Calculated properties

wolframite-type ZnWO4 / GGA-PBEsol / min. internuclear distance 1.805 Å
RuCo4 (C2/m) / GGA-PBEsol / min. internuclear distance 2.427 Å
Nb4Ta2C3 (C2/m) / GGA-PBE / min. internuclear distance 2.193 Å
CuP2 (P2_1/c) / GGA-PBEsol / min. internuclear distance 2.195 Å
ordered Sn0.5Si0.5O2 (C222_1) / GGA-PBEsol (remark: doubtful) / min. internuclear distance 1.631 Å
Al6P3Sb2As (C2) / GGA-PBE / min. internuclear distance 2.414 Å
alpha-Fe (111), 5.6 Å film / GGA-PBEsol (remark: doubtful) / min. internuclear distance 2.314 Å
Ag2In5 (C2/m) / GGA-PBEsol / min. internuclear distance 2.998 Å
TaMnGe4 (C2/m) / GGA-PBEsol / min. internuclear distance 2.594 Å
MoP2 (C2/m) / GGA-PBEsol / min. internuclear distance 2.200 Å
CsYAg8 (C2/m) / GGA-PBE / min. internuclear distance 2.741 Å
FeTi2S4 (C2/m) / LDA / min. internuclear distance 2.235 Å
LiCa4GaAs4 (Cm) / GGA-PBE / min. internuclear distance 2.479 Å
ordered Cs0.5Na1.5O (C2/m) / GGA-PBEsol / min. internuclear distance 2.268 Å
monoclinic NiP2 / r²SCAN / min. internuclear distance 2.193 Å
MgCd2Zn3O6 (C2) / GGA-PBE / min. internuclear distance 1.992 Å
Cu5Zn2 (C2/m) / GGA-PBEsol / min. internuclear distance 2.522 Å
AgCuO2 (C2/m) / GGA-PBE / min. internuclear distance 1.882 Å
Ni3Al4 (C2/m) / GGA-PBE / min. internuclear distance 2.401 Å
AgBiO2 (C2/m) / GGA-PBEsol / min. internuclear distance 2.020 Å
CsAg3S2 (C2/m) / r²SCAN / min. internuclear distance 2.461 Å
ordered Si0.5Ge0.5O2 (P2_1) / GGA-PBEsol / min. internuclear distance 1.609 Å
Ta2O5 (C2/m) / LDA / min. internuclear distance 1.894 Å
NaCO2 (P2_1/c) / r²SCAN / min. internuclear distance 1.260 Å